Computed values

When ScCdGaC2 (space group P-4m2) is calculated with PBE, the highest zone-centre vibration of the computed cell is 556.6 cm⁻¹.